LDA run on C4H8N2O2Se in P-1, uniaxially strained by +3% along [010] (remark: doubtful) finished: electron band mass = 3.47 m_0